At the PBEsol level, the band of the O-H stretch of weakly hydrogen-bonded OH bonded to Si (4 modes per cell) on α-cristobalite SiO2(101) with 4.9 single silanols per nm² (1.6 nm² cell) (remark: not checked against measurements) shows a per-cell infrared absorption intensity for light polarized normal to the surface of 59 km/mol.

According to rev-vdW-DF2, the band of the bend of SiH bonded to three Si (4 modes per cell) at the reacting site after the step SiH2Cl2(g) → SiH2Cl* + Cl* (at two bonded surface atoms (bare Ge and bare Ge)) on otherwise hydrogen-covered silicon (110) face (lateral cell size 1.3 nm²) (remark: not checked against measurements; the product may have lower forms) has a per-cell infrared absorption intensity for light polarized normal to the surface of 2.9 km/mol.